DFT results

At the r2SCAN level, IrGe in Pnma shows a bulk modulus of 185 GPa.

According to r2SCAN, ZnInGeN3 in P61 has a formation energy of -0.22 eV/atom.

At the r2SCAN level, NiSc2Ti3N6 in C2/m shows a calculated band gap of 0.00 eV.

At the r2SCAN+rVV10 level, Zn2ZrS4 in P-31m shows a calculated least direct gap of 1.52 eV.

According to PBEsol+DMFT at 600 K with a fixed double counting, paramagnetic, Ho2CrO5 in Pnma (double counting: fixed, kelvin: 600) (remark: 4f moments left out) has a paramagnet's largest lasting local moment along one axis by DMFT of 2.00 μB and a largest instantaneous local moment along one axis by DMFT of 2.34 μB.

At the r2SCAN+U level, FeMoO4 in C2/m shows a volume of 12.6 Å³/atom.

At the r2SCAN level, Nb2Mn3Be in P63/mmc shows a shear modulus of 94 GPa and a Young's modulus of 213 GPa.

At the r2SCAN+rVV10 level, Ni2MoSe5 in P312 shows a density of 6.59 g/cm³, an energy above competing phases of 79 meV/atom, a cohesive energy of 4.10 eV/atom and a states at Fermi level of 0.28 per eV per atom.

At the r2SCAN level, CoFe4B12N12Se3S2 in C2/m shows a volume of 13.2 Å³/atom.

At the r2SCAN level, Si4CN4 in P21 (no spin) shows a density of 3.14 g/cm³ and a cohesive energy of 6.05 eV/atom.

According to r2SCAN, MgSiO3 in Fmmm has a density of 2.10 g/cm³, an energy above competing phases of 191 meV/atom and a cohesive energy of 5.86 eV/atom. Experimentally, MgSiO3 (enstatite, Pbca) has a density of 3.209 g/cm³ (298 K, specific gravity).

At the r2SCAN+rVV10 level, BiZn2Mn2GaTe4 in Imm2 shows a volume of 29.9 Å³/atom.

At the r2SCAN level, BaSrPb2Sn2 in P2/m shows a density of 6.82 g/cm³, an energy above competing phases of 18 meV/atom, a cohesive energy of 3.27 eV/atom and a states at Fermi level of 0.03 per eV per atom.

At the r2SCAN level, CaThAu2Sn2 in P-4m2 shows a density of 9.38 g/cm³, an energy above competing phases of -13 meV/atom and a cohesive energy of 4.36 eV/atom.

According to PBEsol+DMFT at 600 K with a fixed double counting, paramagnetic, TaMoFe4 in F-43m (double counting: fixed, bands: pbesol, kelvin: 600) has a paramagnet's gap by DMFT of 0.0 eV, a mass enhancement by DMFT of 2.02, an electronic heat capacity coefficient γ by DMFT, per formula unit of 66.4 mJ/(mol K²), a paramagnet's largest lasting local moment along one axis by DMFT of 0.87 μB and a largest instantaneous local moment along one axis by DMFT of 2.01 μB.

According to r2SCAN, HfTiMn3Si in R3m has a volume of 14.4 Å³/atom.